Simulation summary

amorphous B63H30N7 at 1.746 g/cm³ | r2SCAN+rVV10 (remark: a learned potential made the glass; this method failed its lab check; its conductivities tend to be low) | Allen-Feldman thermal conductivity at 100 K: 0.285 W/(m·K) | Allen-Feldman thermal conductivity at 150 K: 0.430 W/(m·K) | Allen-Feldman thermal conductivity at 200 K: 0.557 W/(m·K) | Allen-Feldman thermal conductivity at 250 K: 0.664 W/(m·K) | Allen-Feldman thermal conductivity at 400 K: 0.876 W/(m·K) | Allen-Feldman thermal conductivity at 500 K: 0.954 W/(m·K)
amorphous Ge15Se35S50 (at.%) | r2SCAN+rVV10 (remark: a learned potential made the glass; this method failed its lab check; its conductivities tend to be low) | Allen-Feldman thermal conductivity at 100 K: 0.118 W/(m·K) | Allen-Feldman thermal conductivity at 150 K: 0.125 W/(m·K) | Allen-Feldman thermal conductivity at 200 K: 0.129 W/(m·K) | Allen-Feldman thermal conductivity at 250 K: 0.131 W/(m·K) | Allen-Feldman thermal conductivity at 400 K: 0.133 W/(m·K) | Allen-Feldman thermal conductivity at 500 K: 0.134 W/(m·K)
amorphous As20S40Se40 | r2SCAN+rVV10 (remark: a learned potential made the glass; this method failed its lab check; its conductivities tend to be low) | Allen-Feldman thermal conductivity at 100 K: 0.123 W/(m·K) | Allen-Feldman thermal conductivity at 150 K: 0.129 W/(m·K) | Allen-Feldman thermal conductivity at 200 K: 0.132 W/(m·K) | Allen-Feldman thermal conductivity at 250 K: 0.133 W/(m·K) | Allen-Feldman thermal conductivity at 400 K: 0.135 W/(m·K) | Allen-Feldman thermal conductivity at 500 K: 0.135 W/(m·K)
amorphous Si70Y24Al6 oxynitride with 50% N | r2SCAN+rVV10 (remark: a learned potential made the glass; this method failed its lab check; its conductivities tend to be low) | Allen-Feldman thermal conductivity at 100 K: 0.413 W/(m·K) | Allen-Feldman thermal conductivity at 150 K: 0.606 W/(m·K) | Allen-Feldman thermal conductivity at 200 K: 0.748 W/(m·K) | Allen-Feldman thermal conductivity at 250 K: 0.852 W/(m·K) | Allen-Feldman thermal conductivity at 400 K: 1.04 W/(m·K) | Allen-Feldman thermal conductivity at 500 K: 1.10 W/(m·K)
amorphous Sb57S43 (at.%) | r2SCAN+rVV10 (remark: a learned potential made the glass; this method failed its lab check; its conductivities tend to be low) | Allen-Feldman thermal conductivity at 100 K: 0.152 W/(m·K) | Allen-Feldman thermal conductivity at 150 K: 0.166 W/(m·K) | Allen-Feldman thermal conductivity at 200 K: 0.173 W/(m·K) | Allen-Feldman thermal conductivity at 250 K: 0.176 W/(m·K) | Allen-Feldman thermal conductivity at 400 K: 0.181 W/(m·K) | Allen-Feldman thermal conductivity at 500 K: 0.182 W/(m·K)
amorphous Sn15Ge21Se64 (at.%) | r2SCAN+rVV10 (remark: a learned potential made the glass; this method failed its lab check; its conductivities tend to be low) | Allen-Feldman thermal conductivity at 600 K: 0.156 W/(m·K)
amorphous (ZnO)0.564(In2O3)0.123(Ga2O3)0.104(SiO2)0.209 | r2SCAN+rVV10 (remark: a learned potential made the glass; this method failed its lab check; its conductivities tend to be low) | Allen-Feldman thermal conductivity at 100 K: 0.410 W/(m·K) | Allen-Feldman thermal conductivity at 150 K: 0.519 W/(m·K) | Allen-Feldman thermal conductivity at 200 K: 0.589 W/(m·K) | Allen-Feldman thermal conductivity at 250 K: 0.637 W/(m·K) | Allen-Feldman thermal conductivity at 400 K: 0.710 W/(m·K) | Allen-Feldman thermal conductivity at 500 K: 0.733 W/(m·K)
amorphous H35C27B20N18 (2.820 g/cm3) | r2SCAN+rVV10 (remark: a learned potential made the glass; the glass is under strong stress; this method failed its lab check; its conductivities tend to be low) | Allen-Feldman thermal conductivity at 600 K: 2.69 W/(m·K)
amorphous (Al2O3)0.6(SiO2)0.4 | r2SCAN+rVV10 (remark: a learned potential made the glass; this method failed its lab check; its conductivities tend to be low) | Allen-Feldman thermal conductivity at 600 K: 1.64 W/(m·K)
amorphous Sb31Se56S13 | r2SCAN+rVV10 (remark: a learned potential made the glass; this method failed its lab check; its conductivities tend to be low) | Allen-Feldman thermal conductivity at 100 K: 0.156 W/(m·K) | Allen-Feldman thermal conductivity at 150 K: 0.164 W/(m·K) | Allen-Feldman thermal conductivity at 200 K: 0.168 W/(m·K) | Allen-Feldman thermal conductivity at 250 K: 0.169 W/(m·K) | Allen-Feldman thermal conductivity at 400 K: 0.171 W/(m·K) | Allen-Feldman thermal conductivity at 500 K: 0.172 W/(m·K)
amorphous (SiO2)0.594(La2O3)0.143(MgO)0.263 | r2SCAN+rVV10 (remark: a learned potential made the glass; this method failed its lab check; its conductivities tend to be low) | Allen-Feldman thermal conductivity at 100 K: 0.376 W/(m·K) | Allen-Feldman thermal conductivity at 150 K: 0.518 W/(m·K) | Allen-Feldman thermal conductivity at 200 K: 0.616 W/(m·K) | Allen-Feldman thermal conductivity at 250 K: 0.684 W/(m·K) | Allen-Feldman thermal conductivity at 400 K: 0.800 W/(m·K) | Allen-Feldman thermal conductivity at 500 K: 0.840 W/(m·K)
amorphous (Al2O3)0.285(HfO2)0.54(Nb2O5)0.175 | r2SCAN+rVV10 (remark: a learned potential made the glass; this method failed its lab check; its conductivities tend to be low) | Allen-Feldman thermal conductivity at 100 K: 0.385 W/(m·K) | Allen-Feldman thermal conductivity at 150 K: 0.563 W/(m·K) | Allen-Feldman thermal conductivity at 200 K: 0.704 W/(m·K) | Allen-Feldman thermal conductivity at 250 K: 0.810 W/(m·K) | Allen-Feldman thermal conductivity at 400 K: 0.990 W/(m·K) | Allen-Feldman thermal conductivity at 500 K: 1.05 W/(m·K)